Calculated properties

At the LDA level, AgTl₂CrCl₆ [C2/m] shows a largest local spin magnetic moment μ_spin of 3.124 μ_B. At the PBE0 level, substitutional B on the Zn site (site 2 of 3) in 6H-ZnS (1 in 18) (remark: doubtful: the k-mesh, or the interpolation on it, may be too coarse) shows a calculated largest gap near E_F of 2.595 eV and a calculated energy gap between occupied and unoccupied states of 0.000 eV. As measured, undoped ZnS (6H, P63mc) has a band gap of 3.84 eV. According to MACE-MPA-0 (machine-learned potential), substitutional Zn on the In site in Pd₂InO₄ [C2/c] (1 in 4) has a ΔE_sub of 1.63 eV. According to r2SCAN, the (110) surface of In2Te [C2/m] (12.4 Å film) has a calculated electronic band gap of 0.00 eV. According to r2SCAN+D3(BJ)-ATM, a (110) slab of YScN₂ [I4₁/amd] (6.6 Å film) has a calculated minimum direct band gap of 1.442 eV. According to optB86b-vdW, a (001) slab of Sc₃SeS₂ [Immm] (16.7 Å film) has a vacuum work function of 3.23 eV. According to SOGGA, a (010) slab of InAuNiSn [C2/m] (10.3 Å film) has a vacuum work function of 4.48 eV. According to PET-OMAD-S+D3(BJ) (machine-learned potential), ordered As₂S₁.₅Te₁.₅ [Cm] has a ΔH_f of -0.09 eV/atom. At the vdW-DF3-opt1 level, substitutional Ba on the Sr site in orthorhombic SrSnO₃ [Pnma] (1 in 8) shows a calculated largest gap near E_F of 1.815 eV and a calculated energy gap between occupied and unoccupied states of 1.815 eV. Measurements on undoped SrSnO3 (Pnma) find a band gap of 4.16 eV. At the HSE12s level, Ti2Nb2In [C2/m] shows a D(E) averaged from about 0.2 eV below to about 0.2 eV above E_F of 0.861 states/eV per atom. At the HSEsol+SOC level, Sc2HfCu [P4/mmm] shows a D(E) averaged from about 0.2 eV below to about 0.2 eV above E_F of 0.760 states/eV per atom and a Fermi velocity averaged over the Fermi surface of 3.242 10⁵ m/s. According to MACE-MPA-0 (machine-learned potential), substitutional S on the P site in W₃P [C2] (1 in 8) has a ΔE_sub of 1.58 eV. At the r2SCAN level, substitutional Ir on the Pt site (site 2 of 2) in Ti₂MnFePt₂Ga₂ [P-4m2] (1 in 8) shows an a-axis lattice constant of 4.293 Å, a unit cell dimension c of 6.273 Å, a mean distance between the dopant and its 8 nearest neighbours of 2.600 Å and a per-atom volume change ΔV/V_0 of -0.350 %. According to SevenNet-0 (machine-learned potential), RuAl₃ [P4₂/mnm] has a V/N of 17.4 Å^3/atom. At the rev-vdW-DF2 level, substitutional Hf on the Ta site (site 2 of 2) in Ta₃Mo₈ [C2/m] (1 in 9) shows a D(E) averaged from about 0.4 eV below to about 0.4 eV above E_F of 0.508 states/eV per atom. At the r2SCAN level, substitutional Ti on the Zr site (site 3 of 5) in Zr₁₂PdIn₃ [P4/mmm] (8.33% Ti) shows a D(E) averaged from about 0.4 eV below to about 0.4 eV above E_F of 1.007 states/eV per atom. At the HSE06 level, substitutional As on the Te site in Ba₂GeTe₂F₂ [P-4m2] (1 in 8) (remark: doubtful: it includes the strain energy of another functional's geometry) shows a ΔE_sub of 1.44 eV. At the PET-OMat-S (machine-learned potential) level, Lu substituting for Nb in Nb2AlC MAX phase [P63/mmc] (1 in 16) shows a ΔE_sub of 0.34 eV. At the PBEsol level, substitutional Se on the Mo site in wolframite-type NiMoO₄ (1 in 4) (remark: not the ground state) shows a total spin magnetic moment of the cell of 8 μ_B and a largest local spin magnetic moment μ_spin of 1.500 μ_B. At the PBEsol level, In substituting for Ge in MnCo2Ge [Fm-3m] (1 in 8) shows a D(E) averaged from about 0.4 eV below to about 0.4 eV above E_F of 0.429 states/eV per atom, a degree of spin polarisation around E_F of 63.05 %, a total spin magnetic moment of the cell of 39.02 μ_B and a largest local spin magnetic moment μ_spin of 3.011 μ_B. At the HSE06 level, SiSO [I2₁2₁2₁] shows a V/N of 18.8 Å^3/atom. At the HSE06 level, substitutional Zn on the Ga site (site 2 of 3) in Y₂RuNi₃Ga₄ [P-4m2] (1 in 16) shows a D(E) averaged from about 0.4 eV below to about 0.4 eV above E_F of 0.410 states/eV per atom. At the WC level, a neutral Cu antisite on the Lu site in LaLuCu₂O₂Se₂ [P4mm] (32-atom cell) (remark: doubtful: the moment doesn't fit the electron count, so bands are partly filled on this k-mesh) shows a total spin magnetic moment of the cell of 0.910 μ_B and a largest local spin magnetic moment μ_spin of 0.516 μ_B. According to r2SCAN, substitutional W on the Nb site in NbPd₂ [Immm] (20% W) has an a-axis lattice constant of 2.813 Å, a b lattice parameter of 3.933 Å, a unit cell dimension c of 8.364 Å, a mean distance between the dopant and its 12 nearest neighbours of 2.773 Å and a per-atom volume change ΔV/V_0 of -1.017 %.